Compound; Space group; System; Functional; Remark; Result
scandium tin oxide (Sc2SnO2); No. 139; neutral Sc vacancy, in the scandium-rich limit; r2SCAN; -; "unrelaxed formation energy 8.15 eV; change of net moment 0.0 μB"
CoBO3; No. 167; Co interstitial, equilibrated with the crystal's decomposition phases; r2SCAN with HSE06 band edges; further charges may be stable; formation energy with Fermi level in mid gap 5.64 eV
Ti0.625V0.375O2; No. 61; randomly mixed alloy; r2SCAN; -; mean sizes of spin moments in atomic spheres (V) 0.75 μB
Zn0.75Cd0.25TiO3; No. 148; randomly mixed alloy; r2SCAN; -; formation energy -2.6 eV per atom
D03 AlCu3; -; (100) surface plane, top layer 2 Cu, then CuAl and, on the other side, top layer CuAl, then 2 Cu; r2SCAN; -; "mean surface energy 1.85 J/m²; mean tensile surface stress averaged over directions 2.3 N/m"
praseodymium holmium sulfide (PrHo3S6); No. 11; S interstitial, under the most favorable growth conditions for the defect; r2SCAN with HSE06 band edges; further charges may be stable; "formation energy with Fermi level at valence band top (charge 0) 1.10 eV; formation energy with Fermi level at valence band top (charge -1) 3.54 eV; formation energy with Fermi level at valence band top (charge -2) 5.32 eV"
corundum (aluminum oxide); -; complex formed by an O vacancy and an Y atom occupying an Al lattice site; r2SCAN; -; "lowest energy found relative to the nearest pair (charge +2, 3.22 Å apart) 0.98 eV; lowest energy found relative to the nearest pair (charge +2, 3.43 Å apart) 1.09 eV; lowest energy found relative to the nearest pair (charge +2, 3.56 Å apart) 0.90 eV; lowest energy found relative to the nearest pair (charge +2, 3.86 Å apart) 0.74 eV; lowest energy found relative to the nearest pair (charge +2, 4.16 Å apart) 0.27 eV; lowest energy found relative to the nearest pair (charge +2, 4.33 Å apart) 0.67 eV"
BaCaGa4O8; Imm2; K on Ba's site, in the growth that favours it most; r2SCAN with HSE06 band edges; further charges may be stable; "formation energy with Fermi level at valence band top (charge 0) 1.42 eV; formation energy with Fermi level at valence band top (charge -1) 2.78 eV"
Ag2CdSnSe2S2; Fmm2; Ag vacancy, in the growth that favours it most; r2SCAN+rVV10 with HSE06 band edges; -; formation energy with Fermi level in mid gap 0.47 eV
rock-salt magnesium sulphide; -; Cu atom occupying a Mg lattice site, under the most favorable growth conditions for the defect; r2SCAN with HSE06 band edges; -; "formation energy with Fermi level at valence band top (charge +1) 0.40 eV; formation energy with Fermi level at valence band top (charge 0) 1.00 eV; formation energy with Fermi level at valence band top (charge -1) 2.62 eV"
Ir3Si5; P21/c; B on Si's site, site 4e at 0.26 0.51 0.71; HSE06; -; "transition level above valence band (0/-1) 0.01 eV; transition level below conduction band (0/-1) 1.49 eV"
CsCl-type PdMg; -; (100) surface plane, top layer Mg, then Pd and, on the other side, top layer Pd, then Mg; r2SCAN; -; "mean surface energy 1.58 J/m²; mean tensile surface stress averaged over directions 1.1 N/m"